First-principles data

Compound, Space group, Method, Result
wurtzite-derived Zn2PN3, -, DFT-r2SCAN, "κ_lat along the a axis at 300 K from the phonon Boltzmann equation in r2SCAN 29.76 W/m·K; lattice thermal conductivity along the b axis at 300 K (BTE, r2SCAN) 27.01 W/m·K; c-axis κ_lat at 300 K from first-principles Boltzmann transport (r²SCAN) 33.76 W/m·K; phonon mean free path at 50% cumulative lattice thermal conductivity at 300 K (BTE, r2SCAN) 342.5 nm; average lattice thermal conductivity κL at 300 K without isotope scattering (Boltzmann transport equation, r2SCAN) 31.61 W/m·K; Γ_4ph/Γ_total of heat-carrying phonons at 300 K (r2SCAN, BTE) 5.0 %"
Ag2In2Te3S, No. 5, r2SCAN+rVV10, "κ_lat along the a axis at 300 K from the phonon Boltzmann equation in r2SCAN 0.84 W/m·K; lattice thermal conductivity along the b axis at 300 K (BTE, r2SCAN) 0.88 W/m·K; c-axis κ_lat at 300 K from first-principles Boltzmann transport (r²SCAN) 0.75 W/m·K; phonon mean free path at 50% cumulative lattice thermal conductivity at 300 K (BTE, r2SCAN) 30.9 nm; average lattice thermal conductivity κL at 300 K without isotope scattering (Boltzmann transport equation, r2SCAN) 0.80 W/m·K; Γ_4ph/Γ_total of heat-carrying phonons (r2SCAN+vdW, 300 K) 29.1 %"
MgHgSeS, P3m1, r2SCAN+rVV10, "κ_lat along the a axis at 300 K from the phonon Boltzmann equation in r2SCAN 2.36 W/m·K; lattice thermal conductivity along the b axis at 300 K (BTE, r2SCAN) 2.36 W/m·K; c-axis κ_lat at 300 K from first-principles Boltzmann transport (r²SCAN) 1.32 W/m·K; phonon mean free path at 50% cumulative lattice thermal conductivity at 300 K (BTE, r2SCAN) 11.0 nm; average lattice thermal conductivity κL at 300 K without isotope scattering (Boltzmann transport equation, r2SCAN) 2.04 W/m·K; Γ_4ph/Γ_total of heat-carrying phonons at 300 K (r2SCAN, BTE) 34.2 %"
InAlN2, No. 33, DFT-r2SCAN, "κ_lat along the a axis at 300 K from the phonon Boltzmann equation in r2SCAN 49.74 W/m·K; lattice thermal conductivity along the b axis at 300 K (BTE, r2SCAN) 53.87 W/m·K; c-axis κ_lat at 300 K from first-principles Boltzmann transport (r²SCAN) 52.56 W/m·K; phonon mean free path at 50% cumulative lattice thermal conductivity at 300 K (BTE, r2SCAN) 596.6 nm; average lattice thermal conductivity κL at 300 K without isotope scattering (Boltzmann transport equation, r2SCAN) 52.31 W/m·K; Γ_4ph/Γ_total of heat-carrying phonons at 300 K (r2SCAN, BTE) 3.0 %"